First-principles data

surface reaction CH<sub>3</sub>CH<sub>2</sub>I_ads → CH<sub>3</sub>CHI_ads + H_ads on Ir(111) with 2.9 × 10¹⁴ cm⁻² of preadsorbed CH<sub>2</sub>CHCH<sub>2</sub>, 1.03 nm² surface supercell; harmonic transition-state theory on optB88-vdW//rev-vdW-DF2 (remark: the same calculation in rev-vdW-DF2 missed its lab check on clean surfaces' barriers; the layer rearranges into a higher form than its reference, and a lower one may exist); log10 of the forward rate constant in s⁻¹ at 200 °C: 1.2; log10 of the forward rate constant in s⁻¹ at 300 °C: 3.1; log10 of the forward rate constant in s⁻¹ at 400 °C: 4.4; lg(k<sub>rev</sub>/s⁻¹) at 300 °C, site-normalised, unit coverages: 3.3